Computed values

DFT (r2SCAN) gives CaZr(AsO4)2 (I-4m2) a bulk modulus K of 148 GPa. DFT (r2SCAN) predicts that Ni3GaB (Pm-3m) has a mean atomic volume of 10.8 Å^3/atom.